First-principles data

- PrVO4 (I41/amd): r2SCAN mean electron mass 1.10 m_e
- Na6ZnS4 (P63mc): r2SCAN mean electron mass 0.31 m_e
- Rb3VO3S (P21/m): r2SCAN mean electron mass 5.50 m_e
- MnV2TeO7 (P-1): r2SCAN+U mean electron mass 13.00 m_e
- Si (C2/m): r2SCAN mean electron mass 0.31 m_e; vs measured: Si (phase not stated): electron mass 0.19 m_e (light electrons (smaller of two masses))
- Na4Ga3Si3O12Cl (P-43n): r2SCAN mean electron mass 0.49 m_e
- tapiolite FeTa2O6: r2SCAN+U mean electron mass 1.80 m_e
- Na2CdPuS4 (P2/m): r2SCAN mean electron mass 9.40 m_e
- CoMnAlO4 (P4122): r2SCAN+U mean electron mass 2.20 m_e
- ordered Ga0.875Al0.125P (F-43m): r2SCAN mean electron mass 0.36 m_e
- CoPSe (P21/c): r2SCAN mean electron mass 1.00 m_e
- RbPbMoF6 (Imma): r2SCAN+U mean electron mass 0.86 m_e
- C2H10O3S (P21/c): r2SCAN+rVV10 mean electron mass 2.60 m_e
- YZn3As3 (P63/mmc): r2SCAN mean electron mass 0.51 m_e
- ZnRu2O6 (P42/mnm): r2SCAN mean electron mass 1.70 m_e
- Li4SnSe4 (Pnma): r2SCAN mean electron mass 0.86 m_e